Simulation summary

rev-vdW-DF2 gives the reaction Ni(tmeda)Cl* + AlH(CH3)2Cl* → NiH(tmeda)Cl* + Al(CH3)2Cl* on Al/Ni-terminated NiAl(110) (tmeda: tetramethylethylenediamine) (remark: an earlier saddle may be higher; further bonds break past the saddle) a Al-H distance in the transition state (breaking bond) of 2.43 Å, a Ni-H distance in the transition state (forming bond) of 2.28 Å, a magnitude of the transition state's imaginary frequency (rigid slab) of 196 cm-1, a net Bader charge on the adsorbate in the transition state of -1.51 e and a zero-point correction to the forward barrier of -0.07 eV.

rev-vdW-DF2 gives the reaction AlH(hfac)* → Al(hfac)* + H* on Al-terminated θ-CuAl2(001) (hfac: hexafluoroacetylacetonate) (remark: the saddle has no imaginary mode on a rigid slab) a Al-H distance in the transition state (breaking bond) of 3.30 Å, a net Bader charge on the adsorbate in the transition state of -2.22 e and a zero-point correction to the forward barrier of -0.03 eV.

rev-vdW-DF2 gives the reaction AlHI* → AlI* + H* on Cu(111) a Al-H distance in the transition state (breaking bond) of 1.92 Å, a magnitude of the transition state's imaginary frequency (rigid slab) of 223 cm-1, a net Bader charge on the adsorbate in the transition state of 0.54 e and a zero-point correction to the forward barrier of -0.03 eV.

rev-vdW-DF2 gives the reaction AlH(N(CH3)3)* → Al(N(CH3)3)* + H* on Al/Sc-terminated Al3Sc(111) a Al-H distance in the transition state (breaking bond) of 2.30 Å, a magnitude of the transition state's imaginary frequency (rigid slab) of 493 cm-1 and a zero-point correction to the forward barrier of -0.06 eV.